DFT results

Task: estimate the r2SCAN+rVV10 result for RbScTiO4 (P-1).
Answer: ΔHf -3.27 eV/atom

Q: What does r2SCAN+rVV10 give for tetragonal Br2CaClCs (#139)?
A: The atomic volume is 34.3 Å³ per atom.

Q: What does r2SCAN+rVV10 give for tetragonal K2Pb4Pd (#140)?
A: The density is 6.63 g cm⁻³, the decomposition energy (negative if stable) is 3 meV atom⁻¹, the E_coh is 2.97 eV/atom and the DOS at the Fermi level is 0.34 per eV per atom.

Task: estimate the HSE06 result for LiBeAs (P4/nmm).
Answer: ΔHf -0.57 eV/atom

Q: What does r2SCAN+D4 give for GeCl2F2 (P21/c)?
A: The atomic volume is 24.3 Å³ per atom.

Task: estimate the r2SCAN+rVV10 result for orthorhombic AlSiTe4Tl (#23).
Answer: ΔHf -0.35 eV/atom

Task: estimate the r²SCAN result for tetragonal LiMg4Ni3O8 (#123).
Answer: largest atom-resolved magnetic moment 1.56 μB, magnetic polarization J 0.00 T, magnitude of the spin polarization at the Fermi level 0.0 % and lowest energy among non-FM spin configurations, referenced to FM -73 meV per magnetic atom

Q: What does r²SCAN give for Ti3Fe9Si4 (R-3m)?
A: The density is 7.09 g cm⁻³, the decomposition energy (negative if stable) is 26 meV atom⁻¹, the E_coh is 5.09 eV/atom and the DOS at the Fermi level is 0.11 per eV per atom.